We ran PBEsol on paraelectric LiNbO3 in R-3c and found that its relative total energy (R3c phase taken as zero) is 26.47 meV atom⁻¹.
We ran MACE-MPA-0 (machine-learned potential) on orthorhombic LiTaO₃ in Cmcm and found that its relative total energy (R3c phase taken as zero) is 169.6 meV atom⁻¹.